gas-phase reaction Mo(N(CH3)2)4 + cyclo[NHSiH2NHSiH2] → Mo(NHSiH2NHSiH2N(CH3)2)(N(CH3)2)3, second reactant: a molecular model of a silazane ring of two Si; surface modeled: silicon nitride
functional: ωB97M-V//ωB97X-D3(BJ)
remark: not checked against measurements; a structure keeps a stray imaginary mode; part of the path wasn't followed, so the barrier may be higher; one step's saddle wasn't found in DFT
transition-state enthalpy at 298 K (relative to the separated reactants, singlet path, step 1 of 2): -5.1 kJ/mol

the gas-phase ligand exchange Ti(CH3)Br3 + Al(CH3)3 → Ti(CH3)2Br2 + Al(CH3)2Br
functional: PBE0-D3(BJ)//ωB97X-D3(BJ)
remark: not checked against measurements; a lower saddle may exist
transition-state enthalpy at 298 K (relative to the separated reactants, singlet path, step 1 of 2): -16.4 kJ/mol